LaAuAs (P6_3/mmc) / DFT (LDA) / D(E) averaged from about 0.4 eV below to about 0.4 eV above EF 0.663 states/eV per atom
SrAu2ZnGa (I-4m2), neutral Sr interstitial, 25-atom cell / DFT-HSE06 / D(E) averaged from about 0.4 eV below to about 0.4 eV above EF 0.330 states/eV per atom
ScTiIr (P31m), point defect W_{Ti}, 1/9 substitution / DFT-HSE06 / D(E) averaged from about 0.4 eV below to about 0.4 eV above EF 0.676 states/eV per atom
IrPt2Ni3Al6 (P4mm) / DFT-r2SCAN (remark: doubtful: a reported test of magnetic order or of stability may not show what is said of it) / D(E) averaged from about 0.4 eV below to about 0.4 eV above EF 0.378 states/eV per atom